Calculated properties

Formula & Case & Functional & Remark & Highest occupied state of the slab's upper half relative to the vacuum level [eV] & Lowest unoccupied eigenvalue of the upper half of the slab, aligned to the vacuum level [eV] \\
\hline
hydroxylated β-Ga$_2$O$_3$(010) surface (5.8 terminal OH nm⁻², 5.8 bridging OH nm⁻²) after substitution of F for 8.7 OH nm⁻² & A = 1.37 nm² per surface cell & r2SCAN+rVV10 & a rebuilt layer, which a real surface needn't reach & -8.63 & -5.09 \\
NH$_2$/NH$_3$-terminated GaN(0001) (3:1, one ligand on every top Ga) after NH$_2$-to-F exchange at 2.9 sites/nm² & A = 1.05 nm² per surface cell & HSE06//r2SCAN+rVV10 & the polar slab has an unscreened field & -6.32 & -2.08 \\
initially adsorbate-free monoclinic HfO$_2$(001) (restructured, HF uptake of 0.9 molecules nm⁻²) & A = 1.05 nm² per surface cell & r2SCAN+rVV10 & - & -8.05 & -3.17 \\
AlN(10-10), with one OH on each top Al and one H on each top N, after adsorbing 2.2 HCl per nm² & 0.93 nm² cell & r2SCAN+rVV10 & a rebuilt layer, which a real surface needn't reach; the starting surface has a lower form & -7.81 & -2.75 \\
Si(110), with one H on each top Si atom, after replacing 0.8 H per nm² by Br & 1.25 nm² cell & HSE06//r2SCAN+rVV10 & r2SCAN+rVV10 missed its lab check on level shifts & -5.24 & -3.59 \\
otherwise bare anatase TiO$_2$(101) slab carrying 5.2 adsorbed HCl per nm² & A = 1.16 nm² per surface cell & r2SCAN+rVV10 & - & -8.12 & -5.75 \\
hydroxylated rutile SnO2(110), with 4.7 terminal OH and 4.7 bridging OH per nm², after replacing 7.0 OH per nm² by F & 1.29 nm² cell & HSE06//r2SCAN+rVV10 & sensitive to the slab's thickness & -10.20 & -6.84 \\
HF-adsorbed bixbyite Y$_2$O$_3$(111) (1.5 HF/nm², initially bare) & A = 1.94 nm² per surface cell & HSE06//r2SCAN+rVV10 & - & -6.32 & -1.24 \\